Calculated properties

With PET-MAD-S 1.6 (machine-learned potential), we obtain for a neutral As-on-Zn antisite in LaAuZnAs2 in P3m1 (45-atom cell, from the pure elements) a defect formation enthalpy ΔH_f of 1.79 eV.

With r2SCAN+SOC, we obtain for a neutral Ga-on-Y antisite in YScGa intermetallic in P4/nmm, tetragonal (24-atom supercell) a N(E) within ~0.4 eV of E_F of 0.916 states/eV per atom.

With DFT (r2SCAN), we obtain for a (010) slab of ordered CaGa1.5Al0.5 in Cm, monoclinic (slab thickness = 4.5 Å) a mean nearest-neighbour distance of 2.793 Å, a geometric slab thickness excluding atomic radii of 2.703 Å and a min. internuclear distance of 2.589 Å.

With r2SCAN+D3(BJ)-ATM, we obtain for a (100) slab of strontium tin sulfide SrSnS2 in P2_1/m, monoclinic (slab thickness = 4.2 Å) a valence band maximum below the vacuum level of 4.54 eV.

With DFT (r2SCAN), we obtain for Rh2Pt in I4/mmm a N(E) within ~0.4 eV of E_F of 1.478 states/eV per atom.

With DFT-LDA, we obtain for ordered CsCuCdSe1.5S0.5 in Cm, monoclinic a cell volume per atom of 26.8 Å^3/atom.

With PET-OMat-S+D3(BJ) (machine-learned potential), we obtain for CaCu2GeS4 in I-42m, tetragonal a lowest optical phonon frequency at Γ (imaginary shown as negative) of 58.51 cm⁻¹.

With DFT (r2SCAN), we obtain for a neutral K-site vacancy in KTiF2Cl2 in P4/mmm, tetragonal (24-atom supercell) (remark: doubtful: the cells may be in different spin or electronic states, so their differences needn't come from the stated change) a N(E) within ~0.4 eV of E_F of 0.316 states/eV per atom.

With DFT (PBEsol), we obtain for Ba substituting for La in LaCoH6 in R-3m (1 in 4) a lattice parameter a of 4.591 Å, a cell parameter along the c axis of 11.06 Å, a ⟨d⟩ from the doped site to its 12 NNs of 2.587 Å and a change in average atomic volume of 4.748 %.

With DFT (PBEsol), we obtain for Hf2MoWO10 in Pm a HfWO5–HfMoO5 mixing energy (Pm endmembers as reference) of 0.970 meV/atom.

With GFN1-xTB (tight binding), we obtain for a neutral Si-site vacancy (site 3 of 3) in SiC in Imm2, orthorhombic (30-atom supercell) a N(E) within ~0.4 eV of E_F of 0.106 states/eV per atom.

Calculations on a neutral Zr vacancy in ZrTiFe2 in P4/mmm (32-atom cell) with DFT (r2SCAN) (remark: doubtful: the result may have an error that comes from the set-up or the analysis) yield an average outward displacement of the defect's nearest neighbors of -0.032 Å.

With DFT-LDA, we obtain for a (10-10) slab of TlNO2 in P3_121, trigonal (slab thickness = 6.4 Å) a valence band maximum below the vacuum level of 5.25 eV.

With PET-OMat-S (machine-learned potential), we obtain for the cesium rubidium chromium fluoride CsRb2CrF6 in Fm-3m, cubic (remark: doubtful: the cell and its end members may not have kept one structure) a Rb3CrF6–Cs3CrF6 mixing energy (Fm-3m endmembers as reference) of 38.59 meV/atom.

Calculations on MnCo7 intermetallic in Fm-3m, cubic with DFT (PBEsol) yield a N(E) within ~0.4 eV of E_F of 1.446 states/eV per atom, a spin polarization around the Fermi energy of -13.91 % and a largest on-site spin moment of 1.918 μ_B.

Calculations on TiV5Sn2 intermetallic in P-4m2, tetragonal with SG4 yield a N(E) within ~0.4 eV of E_F of 1.394 states/eV per atom.

With DFT (r2SCAN), we obtain for a neutral Pd-site vacancy in Co2Pd intermetallic in P-62m, hexagonal (36-atom supercell) a N(E) within ~0.4 eV of E_F of 0.835 states/eV per atom, a spin polarization around the Fermi energy of -67.37 % and a largest on-site spin moment of 2.088 μ_B.

Calculations on a neutral Ag-site vacancy in Sc4Ag2ZnAl intermetallic in R-3m, rhombohedral (32-atom supercell) with hybrid DFT (HSE06) yield a N(E) within ~0.4 eV of E_F of 0.553 states/eV per atom.

Calculations on a neutral Se-on-S antisite (site 2 of 4) in Hf3TaS4Se4 in Cm, monoclinic (supercell size: 24 atoms, reference: pure elements) with rVV10 yield a defect formation enthalpy ΔH_f of 0.69 eV.

With MVS, we obtain for Ru3RhAl4 intermetallic in I4/mmm, tetragonal a N(E) within ~0.4 eV of E_F of 0.585 states/eV per atom.

With DFT (PBEsol), we obtain for substitutional Ru on the Ca site in scheelite CaWO4 (25% Ru substitution) a net magnetic moment of the simulation cell (spin only) of 4 μ_B and a largest on-site spin moment of 2.995 μ_B.

With DFT (r2SCAN), we obtain for a neutral Hf-site vacancy in hafnium tantalum selenide HfTaSe in P4/nmm, tetragonal (supercell size: 24 atoms, reference: pure elements) (remark: doubtful: it includes the strain energy of another functional's geometry) a defect formation enthalpy ΔH_f of 2.54 eV.

Calculations on La3RhAl3Sn2 intermetallic in P-62m, hexagonal with optPBE-vdW yield a calculated band-gap energy of 0.00 eV.

With DFT (PBEsol), we obtain for a thin (001)-oriented layer of scandium nitride Sc2N (thickness ≈ 7 Å, Al substituted for the outermost Sc) a work function of 3.25 eV.